Calculated properties

Compound & Symmetry & Theory & Remark & Formation energy per atom [eV/atom] \\
\hline
AsAuIP & No. 25 & PBEsol+SOC & doubtful: it includes the strain energy of another functional's geometry & 0.28 \\
Ge$_3$Ni$_3$PdSi & No. 6 & DFT (r2SCAN) & doubtful: it includes the strain energy of another functional's geometry & -0.33 \\
LiW & No. 51 & SevenNet-l3i5 (machine-learned potential) & - & 0.62 \\
AuAg2Sn & Amm2 & DFT (PBEsol) & doubtful: it includes the strain energy of another functional's geometry & -0.05 \\
Ge$_2$PdRu & No. 4 & PET-OMat-S (machine-learned potential) & - & -0.32 \\
In2GaAlO6 & R3 & DFT (PBE) & - & -1.95 \\
AlNO$_4$ & No. 152 & PW91 & doubtful: it includes the strain energy of another functional's geometry & -0.96 \\
Al$_4$Ni$_3$ & No. 12 & DFT (PBE) & doubtful: it includes the strain energy of another functional's geometry & -0.38 \\